Simulation summary

Task: estimate the HSE result for ordered Zr0.5Ti0.5N (space group P4mm).
Answer: N(E) within ~0.4 eV of EF 0.323 states/eV per atom